gaseous Ni(CO)3(NCMe)⁺, doublet, cation of: (acetonitrile)tricarbonylnickel | ωB97X-D3(BJ) | Hirshfeld partial charge on nickel 0.15 e | Hirshfeld group charge per coordinated carbonyl 0.18 e | Hirshfeld charge on the acetonitrile ligand 0.29 e | Hirshfeld spin density on Ni 0.92 | net spin population on each carbon monoxide ligand by Hirshfeld partitioning 0.01 | Hirshfeld spin population on the acetonitrile ligand 0.03
gaseous NiBr, name: nickel monobromide | ωB97X-D3(BJ) | Hirshfeld partial charge on nickel 0.30 e | Hirshfeld partial charge on bromine -0.30 e | Hirshfeld spin density on Ni 1.00 | Hirshfeld spin density on Br 0.00